Simulation summary

[LAK on r²SCAN geometries] amorphous InGaZnO4, Ga atom (bonded to 4 O; 2.40 Å from the defect) at interstitial H (charge -1; as a hydroxyl; nearest metals Ga at 2.4 Å, Ga at 2.4 Å, Zn at 2.6 Å, Zn at 3.1 Å and Zn at 3.1 Å) (remark: such values missed their lab check; a learned potential made the glass; metals trap two of the electrons, and in HSE06 such forms are almost never as stable as charge +1; includes a lasting rearrangement of the glass): C_Q (e²qQ/h) of ⁷¹Ga = 19.8 MHz
[r²SCAN with semicore states] a-InGaO (In:Ga = 1:2), Ga atom (bonded to 4 O at 1.85 to 1.86 Å), pristine, quenched model 1 (remark: such values missed their lab check; a learned potential made the glass; the sign means little, as η is near 1): C_Q (e²qQ/h) of ⁷¹Ga = -15.0 MHz
[HSE06 on r²SCAN geometries] a-GaZnO (Ga:Zn = 1:1), Ga atom (bonded to 5 O; to 4 O without the defect; 2.39 Å from the defect) at an O vacancy holding two H (charge +2; as one H on metal and a hydroxyl; the missing O was bonded to 2 Ga and 2 Zn; nearest metals Ga at 1.8 Å, Zn at 2.6 Å, Zn at 2.9 Å, Ga at 3.0 Å and Zn at 3.1 Å) (remark: such values missed their lab check; a learned potential made the glass): C_Q (e²qQ/h) of ⁷¹Ga = 19.5 MHz
[LAK on r²SCAN geometries] amorphous mixed oxide of indium, gallium and zinc in the atomic proportions 1:2:1, Ga atom (bonded to 4 O and 1 H; to 4 O without the defect; 1.95 Å from the defect) at an O vacancy holding two H (charge 0; as two H on metals; the missing O was bonded to 3 In; nearest metals In at 2.1 Å, In at 2.1 Å, In at 2.1 Å, Ga at 3.2 Å and Zn at 3.7 Å) (remark: such values missed their lab check; a learned potential made the glass; the sign means little, as η is near 1): C_Q (e²qQ/h) of ⁷¹Ga = -15.2 MHz
[LAK on r²SCAN geometries] amorphous mixed oxide of indium, gallium and zinc in the atomic proportions 2:2:1, Ga atom (bonded to 4 O; 3.90 Å from the defect) at interstitial H (charge -1; as H on metal; nearest metals In at 1.8 Å, In at 1.9 Å, Ga at 2.7 Å, Ga at 3.2 Å and In at 3.4 Å) (remark: such values missed their lab check; a learned potential made the glass; usually not the lowest form at this charge): C_Q (e²qQ/h) of ⁷¹Ga = -19.0 MHz
[HSE06 on r²SCAN geometries] amorphous mixed oxide of indium, gallium and zinc in the atomic proportions 1:3:2, Ga atom (bonded to 4 O; 3.56 Å from the defect) at an O vacancy holding one H (charge +1; as H on metal; the missing O was bonded to 1 In, 1 Ga and 1 Zn; nearest metals Zn at 1.8 Å, In at 2.2 Å, Ga at 2.7 Å, Zn at 3.3 Å and Zn at 3.7 Å) (remark: such values missed their lab check; a learned potential made the glass): C_Q (e²qQ/h) of ⁷¹Ga = 25.2 MHz
[r²SCAN] amorphous mixed oxide of indium, gallium and zinc in the atomic proportions 2:1:1, Ga atom (bonded to 4 O at 1.81 to 1.91 Å), pristine, quenched model 1 (remark: such values missed their lab check; a learned potential made the glass): C_Q (e²qQ/h) of ⁷¹Ga = 17.0 MHz, electric-field-gradient (EFG) asymmetry η = 0.76
[r²SCAN] amorphous mixed oxide of indium, gallium and zinc in the atomic proportions 3:1:1, Ga atom (bonded to 4 O at 1.79 to 1.90 Å) (the higher in coupling of 2 such), pristine, quenched model 4 (remark: such values missed their lab check; a learned potential made the glass): C_Q (e²qQ/h) of ⁷¹Ga = 19.1 MHz, electric-field-gradient (EFG) asymmetry η = 0.58
[r²SCAN with semicore states] a-GaZnO (Ga:Zn = 5:1), Ga atom (bonded to 4 O at 1.82 to 1.90 Å), pristine, quenched model 2 (remark: such values missed their lab check; a learned potential made the glass): C_Q (e²qQ/h) of ⁷¹Ga = -24.2 MHz
[r²SCAN] amorphous mixed oxide of indium, gallium and zinc in the atomic proportions 1:1:4, Ga atom (bonded to 4 O; 2.49 Å from the defect) at interstitial H (charge -1; as a hydroxyl; nearest metals Ga at 2.5 Å, Zn at 2.7 Å, In at 2.8 Å, Ga at 3.4 Å and Zn at 3.6 Å) (remark: such values missed their lab check; a learned potential made the glass; metals trap two of the electrons, and in HSE06 such forms are almost never as stable as charge +1; includes a lasting rearrangement of the glass): C_Q (e²qQ/h) of ⁷¹Ga = 25.1 MHz, electric-field-gradient (EFG) asymmetry η = 0.69
[HSE06 on r²SCAN geometries] amorphous mixed oxide of indium, gallium and zinc in the atomic proportions 2:3:1, Ga atom (bonded to 5 O at 1.84 to 2.08 Å), pristine, quenched model 2 (remark: such values missed their lab check; a learned potential made the glass): C_Q (e²qQ/h) of ⁷¹Ga = -16.6 MHz
[r²SCAN] amorphous mixed oxide of indium, gallium and zinc in the atomic proportions 5:1:3, Ga atom (bonded to 4 O; 2.36 Å from the defect) at interstitial H (charge -1; as a hydroxyl; nearest metals Ga at 2.4 Å, Ga at 2.5 Å, In at 2.6 Å, Zn at 3.0 Å and In at 3.1 Å) (remark: such values missed their lab check; a learned potential made the glass; it may ionize in a larger cell; metals trap two of the electrons, and in HSE06 such forms are almost never as stable as charge +1; includes a lasting rearrangement of the glass): C_Q (e²qQ/h) of ⁷¹Ga = 19.1 MHz, electric-field-gradient (EFG) asymmetry η = 0.82
[LAK on r²SCAN geometries] a-InGaO (In:Ga = 1:1), Ga atom (neighbours O at 1.81, 1.82 and 1.88 Å; H at 1.66 Å; nearest metal Ga at 3.01 Å; 1.66 Å from the defect) at an O vacancy holding two H (charge +2; as one H on metal and a hydroxyl; the missing O was bonded to 2 In and 1 Ga; nearest metals Ga at 1.9 Å, In at 2.3 Å, In at 2.3 Å, Ga at 3.6 Å and In at 3.7 Å) (remark: such values missed their lab check; a learned potential made the glass): C_Q (e²qQ/h) of ⁷¹Ga = -15.6 MHz, electric-field-gradient (EFG) asymmetry η = 0.50
[r²SCAN] a-InGaO (In:Ga = 1:5), Ga atom (bonded to 4 O at 1.83 to 1.89 Å) (the 3rd highest in coupling of 3 such), pristine, quenched model 1 (remark: such values missed their lab check; a learned potential made the glass): C_Q (e²qQ/h) of ⁷¹Ga = -12.7 MHz, electric-field-gradient (EFG) asymmetry η = 0.56
[r²SCAN] amorphous mixed oxide of indium, gallium and zinc in the atomic proportions 2:1:2, Ga atom (bonded to 5 O and 1 H; to 5 O without the defect; 1.78 Å from the defect) at interstitial H (charge -1; as H on metal; nearest metals Zn at 1.6 Å, Ga at 1.8 Å, In at 3.0 Å, Zn at 3.5 Å and In at 3.5 Å) (remark: such values missed their lab check; a learned potential made the glass; usually not the lowest form at this charge; includes a lasting rearrangement of the glass; the sign means little, as η is near 1): C_Q (e²qQ/h) of ⁷¹Ga = 9.0 MHz, electric-field-gradient (EFG) asymmetry η = 0.93
[LAK on r²SCAN geometries] amorphous mixed oxide of indium, gallium and zinc in the atomic proportions 1:3:6, Ga atom (bonded to 4 O at 1.82 to 1.92 Å), pristine, quenched model 1 (remark: such values missed their lab check; a learned potential made the glass): C_Q (e²qQ/h) of ⁷¹Ga = 26.6 MHz
[HSE06 on r²SCAN geometries] Ga2O3 (amorphous), Ga atom (bonded to 5 O at 1.90 to 1.97 Å) (the higher in coupling of 2 such), pristine, quenched model 2 (remark: such values missed their lab check; a learned potential made the glass): C_Q (e²qQ/h) of ⁷¹Ga = 17.7 MHz
[HSE06 on r²SCAN geometries] amorphous mixed oxide of indium, gallium and zinc in the atomic proportions 4:1:1, Ga atom (with a share of the trapped electrons; neighbours O at 1.91, 1.91 and 1.92 Å; nearest metal Zn at 2.44 Å; 2.84 Å from the defect) at interstitial H (charge -1; as a hydroxyl; nearest metals Zn at 2.3 Å, Ga at 2.5 Å, In at 2.5 Å, Zn at 2.7 Å and Ga at 2.8 Å) (remark: such values missed their lab check; a learned potential made the glass; it may ionize in a larger cell; metals trap two of the electrons, and in HSE06 such forms are almost never as stable as charge +1; the sign means little, as η is near 1): C_Q (e²qQ/h) of ⁷¹Ga = -22.5 MHz, electric-field-gradient (EFG) asymmetry η = 0.98
[r²SCAN] amorphous mixed oxide of indium, gallium and zinc in the atomic proportions 3:2:1, Ga atom (with a share of the trapped electrons; neighbours O at 1.87, 1.91 and 1.93 Å; nearest metal In at 2.68 Å; 1.56 Å from the defect) at an O vacancy holding one H (charge -1; as H on metal; the missing O was bonded to 3 In and 1 Ga; nearest metals Ga at 1.6 Å, In at 1.7 Å, In at 2.3 Å, In at 2.5 Å and Ga at 3.7 Å) (remark: such values missed their lab check; a learned potential made the glass; it may ionize in a larger cell; metals trap two of the electrons, and in HSE06 such forms are almost never as stable as charge +1): C_Q (e²qQ/h) of ⁷¹Ga = -19.9 MHz, electric-field-gradient (EFG) asymmetry η = 0.32
[r²SCAN] amorphous mixed oxide of indium, gallium and zinc in the atomic proportions 4:2:3, Ga atom (bonded to 5 O; 3.59 Å from the defect) at an O vacancy (charge 0; the missing O was bonded to 2 In and 1 Ga; nearest metals Ga at 1.4 Å, In at 1.8 Å, In at 2.3 Å, Zn at 2.7 Å and Zn at 3.4 Å) (remark: such values missed their lab check; a learned potential made the glass): C_Q (e²qQ/h) of ⁷¹Ga = 9.1 MHz, electric-field-gradient (EFG) asymmetry η = 0.85
[HSE06 on r²SCAN geometries] amorphous mixed oxide of indium, gallium and zinc in the atomic proportions 1:4:1, Ga atom (bonded to 4 O at 1.80 to 1.87 Å) (the lower in coupling of 2 such), pristine, quenched model 2 (remark: such values missed their lab check; a learned potential made the glass): C_Q (e²qQ/h) of ⁷¹Ga = 14.5 MHz
[LAK on r²SCAN geometries] amorphous mixed oxide of indium, gallium and zinc in the atomic proportions 3:1:2, Ga atom (bonded to 4 O; 3.56 Å from the defect) at an O vacancy holding one H (charge -1; as H on metal; the missing O was bonded to 2 In and 1 Ga; nearest metals In at 2.0 Å, In at 2.3 Å, Ga at 2.4 Å, Ga at 3.0 Å and Zn at 3.5 Å) (remark: such values missed their lab check; a learned potential made the glass; metals trap two of the electrons, and in HSE06 such forms are almost never as stable as charge +1): C_Q (e²qQ/h) of ⁷¹Ga = 22.4 MHz
[r²SCAN] a-GaZnO (Ga:Zn = 2:1), Ga atom (bonded to 5 O; to 4 O without the defect; 2.91 Å from the defect) at interstitial H (charge -1; as a hydroxyl; nearest metals Ga at 2.4 Å, Zn at 2.4 Å, Ga at 2.7 Å, Ga at 2.9 Å and Ga at 2.9 Å) (remark: such values missed their lab check; a learned potential made the glass; metals trap two of the electrons, and in HSE06 such forms are almost never as stable as charge +1; includes a lasting rearrangement of the glass): C_Q (e²qQ/h) of ⁷¹Ga = 16.0 MHz, electric-field-gradient (EFG) asymmetry η = 0.57
[LAK on r²SCAN geometries] amorphous Ga-Zn oxide (Ga:Zn = 1:5), Ga atom (with a share of the trapped electrons; neighbours O at 1.82, 1.88 and 1.89 Å; nearest metal Ga at 2.59 Å; 1.58 Å from the defect) at an O vacancy (charge 0; the missing O was bonded to 2 Ga and 1 Zn; nearest metals Ga at 1.4 Å, Ga at 1.6 Å, Zn at 1.7 Å, Zn at 3.3 Å and Zn at 3.4 Å) (remark: such values missed their lab check; a learned potential made the glass; the sign means little, as η is near 1): C_Q (e²qQ/h) of ⁷¹Ga = -9.8 MHz, electric-field-gradient (EFG) asymmetry η = 0.90